First-principles data

compound & functional & remark & k_AF (T = 300 K) [W/m-K] & α(300 K) [mm²/s] \\
\hline
Al₀.₇Ta₀.₂₄Ti₀.₀₆Ox glass & r²SCAN+rVV10 & a learned potential made the glass; this method failed its lab check; its conductivities tend to be low & 1.03 & 0.424 \\
Ta₀.₆₇Ge₀.₃₃Ox glass & r²SCAN+rVV10 & a learned potential made the glass; this method failed its lab check; its conductivities tend to be low & 0.619 & 0.294 \\
Se₀.₆Te₀.₃₂Ge₀.₀₈ glass & r²SCAN+rVV10 & a learned potential made the glass; this method failed its lab check; its conductivities tend to be low & 0.135 & 0.109 \\
Si₀.₆₉Zr₀.₂₄B₀.₀₇Ox glass & r²SCAN+rVV10 & a learned potential made the glass; the cells have voids; this method failed its lab check; its conductivities tend to be low & 0.704 & 0.401 \\
amorphous Al73Zr10Si9Li8 oxide & r²SCAN+rVV10 & a learned potential made the glass; this method failed its lab check; its conductivities tend to be low & 1.28 & 0.532 \\
amorphous Ge19Te42S39 & r²SCAN+rVV10 & a learned potential made the glass; the alloy has partly unmixed; this method failed its lab check; its conductivities tend to be low & 0.146 & 0.121 \\
amorphous Hf59Al24Ta17 oxide & r²SCAN+rVV10 & a learned potential made the glass; this method failed its lab check; its conductivities tend to be low & 0.816 & 0.327 \\
Se₀.₅₂Ge₀.₄₈ glass & r²SCAN+rVV10 & a learned potential made the glass; this method failed its lab check; its conductivities tend to be low & 0.203 & 0.137 \\
Si glass (ρ = 2.332 g/cm³) & r²SCAN+rVV10 & a learned potential made the glass; this method failed its lab check; its conductivities tend to be low & 0.909 & 0.542 \\
arsenic-tellurium-selenium glass (30 at.% As, 20 at.% Te and 50 at.% Se) & r²SCAN+rVV10 & a learned potential made the glass; this method failed its lab check; its conductivities tend to be low & 0.145 & 0.112 \\
In₀.₆₁Zn₀.₂₄W₀.₁₅Ox glass & r²SCAN+rVV10 & a learned potential made the glass; this method failed its lab check; its conductivities tend to be low & 0.734 & 0.294 \\
Ge₀.₃Te₀.₂₆S₀.₂₄Se₀.₂ glass & r²SCAN+rVV10 & a learned potential made the glass; this method failed its lab check; its conductivities tend to be low & 0.142 & 0.113 \\